First-principles data

r²SCAN shifted to the HSE06 gap run on Ag1 Al1 O8 Se2 (C2/m) finished: b-axis refractive index at 589 nm = 1.76, refractive index for 589 nm light polarised at an angle of 24° to the a-axis = 1.77, refractive index at 589 nm at 21° to the c axis = 1.82
r²SCAN+rVV10 run on Ga2 Sn1 Te1 (I-42d) finished: elastic shear modulus = 26.6 GPa, Young's modulus of elasticity = 67.0 GPa, Poisson ratio = 0.26, density = 5.43 g/cm3, inverse volume compressibility = 46.6 GPa, universal anisotropy factor AU = 0.52
r2SCAN meta-GGA run on Al3 Cu1 (Pnma) finished: R(450 nm) = 80 %, R(550 nm) = 77 %, R(633 nm) = 78 %, R(650 nm) = 78 %
r2SCAN meta-GGA run on MgPt4Ga2Al (R-3m) finished: ⟨V_Bader⟩(Mg) = 5.3 Å^3, ⟨V_Bader⟩(Pt) = 21.8 Å^3, ⟨V_Bader⟩(Ga) = 11.8 Å^3, ⟨V_Bader⟩(Al) = 4.5 Å^3
r2SCAN meta-GGA run on Sc2PtGe (P21/m) finished: D(EF) with spin-orbit interaction = 0.13 per eV per atom
r²SCAN+U+rVV10 run on C4 Co1 F3 O4 Si1 (Cmce) finished: formation energy per atom = -1.37 eV atom⁻¹
r²SCAN+rVV10 shifted to the HSE06 gap run on Tl2Cu2USe4 (C2/m) finished: zero-frequency electronic refractive index = 2.88, clamped-ion dielectric permittivity ε(∞) = 8.29, refractive index at a wavelength of 589 nm = 3.31, Δn (long-wavelength limit) = 0.156, Δn at 589 nm = 0.308, direct optical absorption onset E_onset at 1 μm⁻¹ = 2.19 eV
r2SCAN meta-GGA run on RbCdInF6 (Imma) finished: nearest-neighbour bond length d(In–F) = 2.06 angstrom, nearest-neighbour bond length d(Cd–F) = 2.16 angstrom, nearest-neighbour bond length d(Rb–F) = 2.78 angstrom
r2SCAN meta-GGA run on Hf1 Mn8 Mo3 (P3m1) finished: ⟨V_Bader⟩(Hf) = 13.9 Å^3, ⟨V_Bader⟩(Mo) = 17.5 Å^3, ⟨V_Bader⟩(Mn) = 13.0 Å^3
r²SCAN+rVV10 run on Cl1 H1 I1 La1 (P63mc) finished: mean Bader charge on lanthanum atoms = 1.92 e, mean Bader charge on hydrogen atoms = -0.61 e, mean Bader charge on iodine atoms = -0.58 e, mean Bader charge on chlorine atoms = -0.73 e
r²SCAN+U run on MgMn5Cr(PO4)6 (P1) finished: net magnetic moment μ = 0.24 μB/atom
r2SCAN meta-GGA run on F12 Li1 Rb2 Rh3 (R-3m) finished: electric field gradient (EFG) Vzz at rubidium nuclei = 1.04 ×10²¹ V/m², EFG asymmetry parameter η at the Rb site = 0.00, absolute value of eQV_zz/h at the rubidium nucleus = 3.36 MHz, highest Rb NQR frequency = 1.68 MHz, electric field gradient (EFG) Vzz at lithium nuclei = 0.00 ×10²¹ V/m², electric field gradient (EFG) Vzz at rhodium nuclei = -10.9 ×10²¹ V/m²